At the rMS-RPBEl level, a selenium-for-antimony substitution in cubic gold tin antimonide AuSnSb in P2₁3 (site fraction 1/8) shows a near-Fermi-level density of states (DOS, window half-width ≈ 0.4 eV) of 0.370 states/eV per atom.
At the r2SCAN+D3(BJ)-ATM level, a neutral Si vacancy (site 1 of 4) in HfTiSi4 in Pmma (48-atom cell) shows a near-Fermi-level density of states (DOS, window half-width ≈ 0.4 eV) of 0.236 states/eV per atom.
At the r2SCAN+rVV10 level, orthorhombic Hf₂Ni₃ intermetallic in Cmce shows a near-Fermi-level density of states (DOS, window half-width ≈ 0.4 eV) of 0.865 states/eV per atom.
At the PBEsol level, a neutral yttrium-site vacancy in trigonal Mg₃Y₃PtCuZn in P3 (27-atom supercell) shows a near-Fermi-level density of states (DOS, window half-width ≈ 0.4 eV) of 0.772 states/eV per atom.
According to r2SCAN, trigonal hafnium vanadium boride HfV₂B₆ in P-31m has a near-Fermi-level density of states (DOS, window half-width ≈ 0.4 eV) of 0.391 states/eV per atom.
At the HSE06 level, monoclinic Ti₄Co₅Ir₃ intermetallic in Pm (remark: doubtful: it relaxed to a cell whose proportions differ from the given one's by over 8%) shows a near-Fermi-level density of states (DOS, window half-width ≈ 0.4 eV) of 0.412 states/eV per atom.
At the HSE06 level, a germanium-for-gallium substitution (9-fold site) in hexagonal CaAg₆Ga₄ intermetallic in P-6m2 (site fraction 1/12) shows a near-Fermi-level density of states (DOS, window half-width ≈ 0.4 eV) of 0.310 states/eV per atom.
At the TM level, a neutral Ga interstitial in Zr6NiGa2 in P-62m (27-atom cell) shows a near-Fermi-level density of states (DOS, window half-width ≈ 0.4 eV) of 0.961 states/eV per atom.
At the WC level, LaY5P6 in C2/m shows a near-Fermi-level density of states (DOS, window half-width ≈ 0.4 eV) of 0.136 states/eV per atom.
According to LDA, trigonal SnGeTe₃ in P-31m has a near-Fermi-level density of states (DOS, window half-width ≈ 0.4 eV) of 0.334 states/eV per atom.
According to HSE06, a copper-for-iridium substitution in tetragonal magnesium iridium germanide MgIrGe in P4/nmm (site fraction 1/8) has a near-Fermi-level density of states (DOS, window half-width ≈ 0.4 eV) of 0.335 states/eV per atom.
According to PBEsol, YLuNi8Cd2 in P-4m2 has a near-Fermi-level density of states (DOS, window half-width ≈ 0.4 eV) of 0.867 states/eV per atom and an enthalpy of mixing ΔH_mix from the F-43m end members YNi₄Cd and LuNi₄Cd of 0.298 meV atom⁻¹.
At the HSE12s level, BaNb6ZnO9 in I212121 (far pair) shows a near-Fermi-level density of states (DOS, window half-width ≈ 0.4 eV) of 0.261 states/eV per atom.
At the N12 level, a neutral iridium-site vacancy (4-fold site) in tetragonal magnesium iridium cobalt boride Mg₂Ir₅CoB₂ in P4/mbm (40-atom supercell) shows a near-Fermi-level density of states (DOS, window half-width ≈ 0.4 eV) of 0.608 states/eV per atom, a spin polarization near the Fermi level of -27.61 %, a M_tot per cell of 8.654 Bohr magnetons and a largest single-site spin moment (m_max) of 1.658 Bohr magnetons.
At the SOGGA11 level, Ti6Ga2C in P-62m shows a near-Fermi-level density of states (DOS, window half-width ≈ 0.4 eV) of 0.893 states/eV per atom.
According to HSE06, a niobium-for-manganese substitution in orthorhombic manganese telluride MnTe₂ in Cmcm (site fraction 1/8) has a near-Fermi-level density of states (DOS, window half-width ≈ 0.4 eV) of 0.238 states/eV per atom, a spin polarization near the Fermi level of 24.25 %, a M_tot per cell of 3.634 Bohr magnetons and a largest single-site spin moment (m_max) of 4.112 Bohr magnetons.